Computed values

TiGeO4, (100) film, about 9 Å thick (on the ordered crystal's own axes) | GGA-PBEsol | ionisation energy: 6.99 eV
CdZn2Se3 in Cc, (010) surface, 12.3 Å film | mBEEF | ionisation energy: 6.13 eV
copper(II) tantalate(100) surface in Imm2, t_film = 8.5 Å | r2SCAN+D3(BJ)-ATM | ionisation energy: 7.06 eV
KCuTe(11-20) surface in P-6m2, t_film = 19.7 Å | HLE16 | ionisation energy: 4.70 eV
BaSnS3(010) surface in Pnma, t_film = 3.9 Å | GGA-PBEsol | ionisation energy: 6.36 eV
IrAlF6(10-10) surface in R-3, t_film = 7.1 Å | vdW-DF2 | ionisation energy: 7.35 eV
RaO in P63/mmc, (11-20) surface, 15.5 Å film | HSE06 | ionisation energy: 2.67 eV
PbSnS2 in P21/c, two-dimensional (2D) nanosheet, number of layers: 3 | HSE06 | ionisation energy: 4.66 eV
RhTeCl, two-dimensional (2D) nanosheet | HISS | ionisation energy: 6.88 eV
ScTe4, (100) film, about 13 Å thick | SCAN+rVV10 | ionisation energy: 5.15 eV
Cs3VO2S2(100) surface in Imm2, t_film = 16.3 Å | vdW-DF3-opt2 | ionisation energy: 4.20 eV
CsNaHgF6(11-20) surface in P312, t_film = 8.9 Å | GGA-PBEsol | ionisation energy: 7.61 eV
AsP5 in Cm, two-dimensional (2D) nanosheet, 1-layer | LDA (remark: doubtful) | ionisation energy: 5.20 eV
InGa4AsSb4(100) surface in Imm2, t_film = 6.5 Å | HISS+SOC | ionisation energy: 5.23 eV
NaBeP(11-20) surface in P63/mmc, t_film = 9.2 Å | r2SCAN+D4 | ionisation energy: 4.87 eV
W2MoS4Te2, neutral Mo-on-Te antisite (next to 1 Mo and 2 W) in a sheet, 27-atom cell | LDA (remark: doubtful) | ionisation energy: 4.10 eV